Calculated properties

The reaction C8H20NSi* + H2 → SiMe2(nBu)(NMe2) + H* at a full inhibitor layer of butyl(dimethylamino)dimethylsilane (bound by SiMe2(nBu)(NMe2) → SiC8H20N* + ½ H2; 2.0 per nm²) on bare W(110) surface (in-plane cell area 1.48 nm²) was studied in optB88-vdW//r2SCAN+rVV10 (remark: r2SCAN+rVV10 missed its lab check on layers' densities and losses), where its ΔE, separated reactants → adsorbed products equals -0.43 eV, its reaction energy from the separated reactants to the separated products equals 0.57 eV and its energy required to desorb the gaseous product equals 1.00 eV.
The reaction C4H9S* → C4H8 + SH* at a full inhibitor layer of butanethiol (bound by BuSH → C4H9S* + ½ H2; 7.0 per nm²) on bare Rh(111) surface (in-plane cell area 0.99 nm²) was studied in RPBE//r2SCAN+rVV10 (remark: r2SCAN+rVV10 missed its lab check on layers' densities and losses; its electronic state is in doubt; r2SCAN+rVV10's magnetism here may be an artefact), where its ΔE_rxn to the adsorbed products equals -0.35 eV, its ΔEr (gaseous product desorbed) equals -1.00 eV and its energy required to desorb the gaseous product equals -0.65 eV.
The reaction Ru(EtCp)2 → Ru(EtCp)* + EtCp* (Ru(EtCp)2 = bis(ethylcyclopentadienyl)ruthenium) at a full inhibitor layer of 1,2,4-triazole (bound by triazole → C2H2N3* + ½ H2; 5.4 per nm²) on bare Cu(111) (1.48 nm² cell) was studied in optB88-vdW//r2SCAN+rVV10 (remark: not checked against measurements; a lower path may exist; from a constrained structure, not a true saddle; the inhibitors move aside, over an unknown barrier), where its apparent barrier (transition state vs. separated reactants) equals 4.92 eV and its ΔE‡ (from the adsorbed state) equals 6.01 eV.
Within transition-state theory on r2SCAN+rVV10, the reaction C9H22NO3Si* → C9H21NO3Si + H* at a full inhibitor layer of (3-aminopropyl)triethoxysilane (bound by APTES → SiC9H22NO3* + ½ H2; 1.3 per nm²) on bare Ru(0001) surface (in-plane cell area 1.57 nm²) (remark: this method missed its lab check on layers' densities and losses) is found to have a lg(k_des/s⁻¹) for gaseous product desorption, T = 250 °C of -12.0.
Within r2SCAN+rVV10, the reaction [C6H5O]* + Ru(EtCp)2 → EtCp* + [C6H5O]Ru(EtCp) (Ru(EtCp)2 = bis(ethylcyclopentadienyl)ruthenium) at a full inhibitor layer of phenol (bound by phenol + OH* → C6H5O* + H2O; 4.1 per nm²) on a-SiO2 with a surface OH coverage of 4.1 per nm² (in-plane cell area 1.45 nm²) (remark: not checked against measurements; from a constrained structure, not a true saddle; one patch of a glass that a learned potential made; the slab has a lower form) is found to have an apparent barrier (transition state vs. separated reactants) of 4.75 eV and a ΔE‡ (from the adsorbed state) of 5.66 eV.
Within rev-vdW-DF2//r2SCAN+rVV10, the reaction Mo(C6H6)* + H2 → Mo(H2)* + C6H6 (with the co-reactant's H-H bond parted) on amorphous TiO2 substrate (OH coverage 4.1 nm⁻²) on which Mo(C6H6)2 has reacted to give surface-bound Mo(C6H6) and free C6H6 (in-plane cell area 1.46 nm²) (remark: not checked against measurements; one patch of a glass that a learned potential made; the precursor's own reaction is doubtful) is found to have a reaction energy from the separated reactants to the separated products of 1.33 eV.
Within r2SCAN+rVV10, the reaction Ru(EtCp)(NC4H4) → C11H12NRu* + H* (by C-H scission; Ru(EtCp)(NC4H4) = (ethylcyclopentadienyl)(pyrrolyl)ruthenium) on bare Pt(111) (1.07 nm² cell) (remark: its electronic state is in doubt) is found to have a net Bader charge of the reacting C atom at the TS of 0.22 e and a net Bader charge of the reacting H atom at the TS of 0.09 e.
The reaction O-H* + Si(nPr)Cl3 → O-Si(nPr)Cl2* + HCl (Si(nPr)Cl3 = trichloro(propyl)silane) on a-HfO2 with a surface OH coverage of 6.7 per nm² (in-plane cell area 1.19 nm²) was studied in HSE06-D3(BJ)//r2SCAN+rVV10 (remark: not checked against measurements; one patch of a glass that a learned potential made; other bonds change too), where its ΔE, separated reactants → adsorbed products equals -1.37 eV, its reaction energy from the separated reactants to the separated products equals -1.05 eV and its energy required to desorb the gaseous product equals 0.33 eV.
Within r2SCAN+rVV10, the reaction [C4H9S]* + MoO2Cl2 → Cl* + [C4H9S]MoO2Cl at a full inhibitor layer of butanethiol (bound by BuSH + OH* → C4H9S* + H2O; 5.5 per nm²), less one molecule per cell, on hydroxylated w-ZnO(0001) with 5.6 bridging OH nm⁻² (in-plane cell area 1.44 nm²) (remark: not checked against measurements; from a constrained structure, not a true saddle; the polar slab has an unscreened field; the top may be a constrained point on the way into the layer) is found to have an apparent barrier (transition state vs. separated reactants) of 0.28 eV.
HfCl4 adsorbed on a full inhibitor layer of aniline (bound by aniline → C6H6N* + ½ H2; 3.4 per nm²), less one molecule per cell, on clean tungsten-terminated WC(0001) (in-plane cell area 0.88 nm², pressure of the gas 10 Pa) was studied in transition-state theory on rev-vdW-DF2//r2SCAN+rVV10 (remark: not checked against measurements; the layer has a lower form; with estimated vibrations), where its log₁₀ of the equilibrium fractional surface coverage of the undissociated molecule at 250 °C, reactions excluded equals 0.0.
The reaction [C2H6N]* + WCl5 → Cl* + [C2H6N]WCl4* at a full inhibitor layer of bis(dimethylamino)dimethylsilane (bound by SiMe2(NMe2)2 → SiC4H12N* + C2H6N*; 1.1 per nm²) on bare TiN(100) surface (in-plane cell area 1.78 nm²) was studied in r2SCAN+rVV10 (remark: not checked against measurements; in the adsorbed product the ligand only bridges to the surface; its electronic state is in doubt; other bonds change too), where its ΔE, separated reactants → adsorbed products equals -4.75 eV.
MoOCl4 adsorbed on H-terminated Si(100)-(2×1), one H per surface dimer atom (in-plane cell area 1.18 nm²) was studied in transition-state theory on r2SCAN+rVV10 (remark: not checked against measurements; an electron probably moves on adsorption), where its Arrhenius activation energy of molecular desorption at 250 °C equals 0.64 eV, its log10 of the prefactor of molecular desorption in s⁻¹ at 250 °C equals 16.6, its log10 k_des (k_des in s⁻¹) for desorption of the intact molecule at 150 °C equals 8.9, its log10 k_des (k_des in s⁻¹) for desorption of the intact molecule at 250 °C equals 10.4, its log10 k_des (k_des in s⁻¹) for desorption of the intact molecule at 350 °C equals 11.4 and its log10 k_des (k_des in s⁻¹) for desorption of the intact molecule at 450 °C equals 12.1.
The reaction Ru(dmbd)(CO)3 → Ru(dmbd)(CO)2* + CO (Ru(dmbd)(CO)3 = tricarbonyl(2,3-dimethylbutadiene)ruthenium) on Si0.5Ge0.5(100)-2×1 surface with one hydrogen atom bonded to each end of every dimer (in-plane cell area 1.22 nm², pressure of the gas 10 Pa) was studied in transition-state theory on optB88-vdW//r2SCAN+rVV10 (remark: not checked against measurements; one random arrangement of the alloy; with estimated vibrations), where its Arrhenius activation energy for product desorption into the gas phase at 250 °C equals 0.11 eV and its lg(k_des/s⁻¹) for gaseous product desorption, T = 250 °C equals 11.4.
Tetrakis(dimethylamido)hafnium adsorbed on a full inhibitor layer of (dimethylamino)trimethylsilane (bound by SiMe3(NMe2) → SiMe3(NMe2)*; 0.9 per nm²) on amorphous Al2O3 with 7.2 F per nm² (1.11 nm² cell) was studied in r2SCAN+rVV10 (remark: crowded by its periodic images; one patch of a glass that a learned potential made; the slab has a lower form), where its shortest Hf–F distance between the molecule and the surface (Hf in the molecule, F in the surface) equals 2.34 angstrom, its vertical distance of the precursor's Hf above the undisturbed layer's highest heavy atom equals -1.1 angstrom and its net molecular charge in the adsorbed state (Bader partitioning) equals 0.03 e.
Within HSE06-D3(BJ)//r2SCAN+rVV10, tetrakis(dimethylamido)zirconium adsorbed on a full inhibitor layer of acetylacetone (enol) (bound by Hacac + OH* → C5H7O2* + H2O; 3.0 per nm²) on hydroxylated monoclinic ZrO2(-111) with 4.5 bridging OH nm⁻² (in-plane cell area 1.33 nm²) (remark: not checked against measurements) is found to have an E_ads of the molecule (negative = bound) of -0.70 eV.
Within transition-state theory on r2SCAN+rVV10, MoO2Cl2 adsorbed on a full inhibitor layer of 3-hexyne (bound by hexyne + H* → C6H11*; 2.7 per nm²), less one molecule per cell, on amorphous WO3, OH coverage 4.1 nm⁻² (native WOx model) (in-plane cell area 1.46 nm²) (remark: not checked against measurements; one patch of a glass that a learned potential made; with estimated vibrations) is found to have an Arrhenius activation energy of molecular desorption at 400 °C of 0.50 eV, a log10 of the prefactor of molecular desorption in s⁻¹ at 400 °C of 16.4, a log10 k_des (k_des in s⁻¹) for desorption of the intact molecule at 250 °C of 11.6 and a log10 k_des (k_des in s⁻¹) for desorption of the intact molecule at 400 °C of 12.7.